First-principles data

formula; space group; system; theory; remark; result
bare AlN(10-10); -; ordered monolayer of the carboxylic acid C9H18O2 (R-COOH → RCOO* + H*, R = octyl, H* on a surface anion); r2SCAN+rVV10 on rev-vdW-DF2 geometries; this kind of calculation missed its lab check; surface coverage that minimizes the energy per molecule (out of 2.59, 3.24 and 4.32) 3.24 molecules/nm²
amorphous Y2Si2O7; -; reaction Y-O + NH3 → Y-NH2 + H-O of one molecule with one Y-O bond, mean over 3 typical bonds; r2SCAN+rVV10; "barely checked against measurements; a learned potential made the glass; probably about 0.2 eV too low, to judge by coupled cluster on molecules; the search is unsure in glasses with a metal; at some sites the attacked bond doesn't fully break"; saddle-point energy (isolated molecule + pristine glass taken as zero) 2.40 eV
GaN (gallium nitride); -; pair made of a Fe-for-Ga substitution and the N self-interstitial, net spin 4 μB at charge +2 and 3 μB at charge +1; DD-r2SCAN + one-dimensional multiphonon theory with HSE06 coupling; "may be a broken-symmetry spin state; other routes probably dominate; such values missed their lab check badly, and real capture can be far faster"; direct non-radiative multiphonon capture cross-section for holes at 300 K, defect initially in charge state +1 9.5e-20 cm²
polar orthorhombic (space group No. 29) HfO2 co-substituted with Y (6.25% of cation sites) and Gd (6.25% of cation sites) plus compensating O-site vacancies (3.12% of O sites); -; stress-free, one quasi-random Hf28Y2Gd2O62 cell, uniform polarization reversal with oxygen crossing the cation planes, through Pbcm; HSE06 on r2SCAN+rVV10 geometries; not checked against measurements; ferroelectric switching barrier 204.7 meV per formula unit
InAs (space group F-43m) doped with 5.6×10²⁰ cm⁻³ Sn occupying 3.12% of the As sublattice; -; periodic array of neutral dopants, at the undoped r2SCAN+rVV10 lattice, no spin-orbit coupling; DFT (r2SCAN); the same calculation in HSE06 missed its lab check; increase in the optical absorption threshold energy 0.266 eV
bixbyite yttria; -; Zr-for-Y substitution, on the Y site with 6 O neighbours at a mean 2.28 Å, net spin 1 μB at charge 0 and 0 μB at charge -1, in a metastable form at charge -1; DD-r2SCAN; "a lower electronic state was found; such values missed their lab check"; "structural relaxation energy of the q = 0 state from the atomic positions of the q = -1 state 1.13 eV; mean number of phonons emitted (Huang–Rhys factor) on relaxing in charge state 0 from the charge -1 geometry 38; effective phonon energy ħΩ in charge state 0, along the 0/-1 configuration coordinate 25 meV; structural relaxation energy of the q = -1 state from the atomic positions of the q = 0 state 1.07 eV; mean number of phonons emitted (Huang–Rhys factor) on relaxing in charge state -1 from the charge 0 geometry 30; effective phonon energy ħΩ in charge state -1, along the 0/-1 configuration coordinate 30 meV"
the gas-phase protolysis Pt(MeCp)(CH3)3 + H2O2 → Pt(MeCp)(CH3)2(OOH) + CH4; -; -; ωB97M-V//ωB97X-D3(BJ); this method missed its lab check on transition metals' reaction enthalpies; "reaction Gibbs free energy (T = 100 °C, p = 1 bar) 7.2 kJ/mol; reaction Gibbs free energy (T = 200 °C, p = 1 bar) 9.8 kJ/mol; reaction Gibbs free energy (T = 300 °C, p = 1 bar) 12.4 kJ/mol; reaction Gibbs free energy (T = 400 °C, p = 1 bar) 15.0 kJ/mol"
C (carbon); Fd-3m; pair made of a substitutional B atom and a substitutional Be atom, charge 0, spin 1/2, about Cs symmetry, nucleus: C with 4 C at 1.53 to 1.55 Å, 2.41 Å from the atom with the most spin, mean of 2 alike; DD-PBE0 on HSE06 geometries; probably depends on the cell's size; "isotropic HFCC for ¹³C 10.3 MHz; dipolar ¹³C hyperfine coupling constant T (A∥ = a_iso + 2T) 4.53 MHz; net spin within the atom's Voronoi cell 0.030 electrons"
Zn-site-doped ZnO (P63mc, [P]/([P]+[Zn]) = 2.78%, N_P = 1.2×10²¹ cm⁻³); -; periodic array of neutral dopants, at the undoped r2SCAN lattice, site symmetry m, no spin-orbit coupling; HSE06 on r2SCAN geometries; "this method missed its lab check; another form is close in energy, and other methods may prefer it"; "EF relative to the VB edge 3.624 eV; increase in the optical absorption threshold energy 1.255 eV; electron effective mass from the plasma frequency 0.474 m_0; unscreened plasma frequency 1.85 eV"
the aqueous reaction H2O + C2H8O2Si2 (SMILES O[Si]1(O)C[SiH2]C1) → Si(OH)3(CH2SiH2CH3); -; undissociated molecules at 1 mol/L in pure water, no explicit solvent; PBE0-D3(BJ)/SMD//B3LYP-D4; checked against only a few measurements; Gibbs free energy of reaction at 25 °C -143.6 kJ/mol
P diffusion along the coincidence interface of Ir(111) with O-terminated α-quartz SiO2(0001); -; matched at 13:4 surface cells, rotated by 13.9°, SiO2 strained by -0.4% and -0.4%; DFT (r2SCAN); "this method missed its lab check; an idealized interface; metastable, as the host can rebuild around the defect"; ΔE_seg (reference: most stable solute site in bulk Ir, negative = segregation favored) -3.92 eV
amorphous SiO2 after drying, with 1.4 free OH/nm² and exposed, strained Si centers; -; "surface Si atom (bonded to 4 O, and to Cl of the adsorbate; 1.1 Å below the adsorbate-free surface's top heavy atom) beside intact adsorbed HfCp2Cl2, coverage 0.69 per nm²"; r2SCAN on r2SCAN+rVV10 geometries; "one small patch, and a learned potential made the glass; the surface is metastable, as it has a lower form"; "ground-state q_Bader(Si) 3.18 e; Bader atomic charge q(Si) in the core-hole final state, hole charge counted 3.16 e"
a free-standing (110) film of 12 cation layers cut from tetragonal (P42/nmc) HfO2; -; indexed on a 3.6 × 3.6 × 5.2 Å cell, bare; r2SCAN+rVV10; "not checked against measurements; it may have no barrier to the lower form; only metastable"; "magnitude of the in-plane relative cation–anion displacement in the middle of the slab 0.061 Å; size of the out-of-plane polar shift between the cation and anion sublattices in the middle of the film 0.000 Å"
GaAs (gallium arsenide); -; pair made of a Sn-for-Ga substitution and an As vacancy, charge 0, atom: Ga with 3 As at 2.48 to 2.70 Å and 1 Ga at 2.78 Å, 2.0 Å from the defect; r2SCAN ΔSCF; "such values missed their lab check, which had only other elements; one k-point can split like atoms by about 0.3 eV"; "Ga 2p BE shift vs. pristine crystal -0.25 eV; Ga 2p BE shift due to initial-state effects, relative to the perfect lattice -0.10 eV; screening contribution to the Ga 2p binding-energy shift with respect to the pristine crystal -0.15 eV"
added Ba atom in a-La2O3; -; charge +2, mean over cells; PBEsol on r2SCAN geometries; "not checked against measurements; a learned potential made the glass; the glass settles at the lowest site, which raises the barrier; a lower path may be missing"; overall barrier to travel 10 Å from the most stable position 3.91 eV
Zr(CH3C(CH2)CH3)Br3 adsorbed on Al-terminated D023-ZrAl3(110); -; -; rev-vdW-DF2; this method missed its lab check; ΔE_form (ref. Zr(s), HBr(g), CH4(g), H2(g)) -3.80 eV
OH-terminated m-ZrO2(-111) (4.5 bridging OH nm⁻²); -; "surface Zr atom (bonded to 6 O, and to O of the adsorbate; 1.2 Å below the adsorbate-free surface's top heavy atom) beside intact adsorbed benzaldehyde, coverage 0.75 per nm²"; r2SCAN+rVV10; a bond of the surface opens; "smallest bonded Zr–O distance 2.12 Å; longest Zr–O bond length 2.25 Å; d(Zr–O_ads) 2.08 Å"
amorphous indium gallium zinc oxide with an atomic ratio of In:Ga:Zn = 2:3:1; -; O atom (bonded to 1 In and 2 Ga at 1.82 to 2.38 Å), defect-free, quenched sample 4; HSE06 on r2SCAN geometries; "such values missed their lab check; a learned potential made the glass"; NQCC C_Q for ¹⁷O 5.66 MHz
gaseous RhClF2; -; -; ωB97M-V//ωB97X-D3(BJ); the singlet is spin-contaminated, so the true gap may be twice this; S–T gap (E_singlet − E_triplet) 35.9 kJ/mol
single Br atom on free-standing monolayer 1H-MoS2 with two S vacancies, one per face, as close together as possible; -; -; HSE06-D3(BJ) on r2SCAN+rVV10 geometries; barely checked against measurements; "adsorption energy at the most favorable site (isolated-atom reference, positive if exothermic) 3.70 eV; deepest-site energy with respect to half a Br2 molecule -2.55 eV; energy relative to an adatom on the pristine sheet, at its deepest site -2.97 eV"
Se-doped GaAlAs2 (P-4m2, 1.4×10²¹ cm⁻³, 6.25% of As sites substituted); -; ordered alloy, periodic array of neutral dopants, at the undoped r2SCAN lattice, no spin-orbit coupling; HSE06 on r2SCAN geometries; this method missed its lab check; theoretical ΔEg (undoped host, same electron density, jellium background) -0.018 eV
reaction Rh(EtCp)(chd)* → Rh(EtCp)* + chd* on Rh(211) precovered with 11.2 H per nm²; -; 1.78 nm² cell, chd: 1,3-cyclohexadiene; optB88-vdW//rev-vdW-DF2; the same calculation in rev-vdW-DF2 missed its lab check on clean surfaces' barriers; "TS energy vs. gas-phase reactant -2.62 eV; ETS(covered) − ETS(clean), both relative to the gas phase 0.88 eV"
gas-phase ligand-exchange reaction In(CH3)Cl2 + Al(CH3)3 → In(CH3)2Cl + Al(CH3)2Cl; -; -; ωB97X-D3(BJ); -; "reaction entropy ΔSr (298 K, 1 bar) 6.1 J/(mol K); reaction zero-point energy change ΔE_ZPE 2.6 kJ/mol"
ordered Ga0.75Al0.25P; P-43m; interstitial Ru, an ordered alloy; r2SCAN with HSE06 band edges; "a lower state may be missing; less sure for a partly filled d or f shell"; "(2+/+) thermodynamic transition level above the valence band edge 0.62 eV; (2+/+) thermodynamic transition level below the conduction band edge 1.67 eV; (+/0) thermodynamic transition level above the valence band edge 1.05 eV; (+/0) thermodynamic transition level below the conduction band edge 1.24 eV"